Computed values

Ruthenium at the hafnium position (Ru(Hf)) in CdI2-type HfS2 (with the pure elements as reservoirs) was studied in rev-vdW-DF2 with HSE06 band edges (remark: not checked against measurements), where its defect formation energy at mid-gap equals 4.73 eV and its lowest-formation-energy charge state at midgap equals -1 e.